First-principles data

With r²SCAN+rVV10, we obtain for the reaction Sr-O + H2 → Sr-H + H-O of one molecule with one Sr-O bond in vitreous SrTiO3 (at one 2.55 Å bond picked for a low transition state, with the attacked Sr bonded to 8 O, and the leaving O to 2 Ti and 2 Sr at angles of 99°, 118° and 155° to the bond, with the molecule beside it, before it reacts) (remark: a learned potential made the glass; other bonds change too) a Sr–O distance for the scissile bond (attacked to departing atom) of 2.84 Å, a Sr–H distance (attacked atom to the molecule's attacking atom) of 2.52 Å, an interatomic distance between the reacting molecule's attacking H and the migrating H of 0.77 Å and a distance between the leaving O and the transferred H of 2.02 Å.